r2SCAN+rVV10 gives K4Ac3US8 in R-3m a valence-band separation E_v1 − E_v2 within the VBM spin channel of 0.00 eV.